DFT results

formula; symmetry; system; method; remark; result
mullite-type Bi₂Al₄O₉; -; H_O (site 3 of 4), sublattice concentration 1/18; LAK; doubtful: it includes the strain energy of another functional's geometry; substitution energy 6.36 eV
Mg₂Sc₂Zr; -; (001)-oriented slab, ~11 Å thick, indexed on the ordered crystal's axes; rev-vdW-DF2; -; work function 3.19 eV
rock-salt tantalum(IV) carbide; -; Y_Ta, sublattice concentration 1/16; LDA; doubtful: it includes the strain energy of another functional's geometry; substitution energy 0.92 eV
HfZr₃SeTe₇; #6; V_Te× (site 2 of 7), simulation box of 24 atoms; SCAN+rVV10; -; density of states within about 0.4 eV of the Fermi level 0.401 states/eV per atom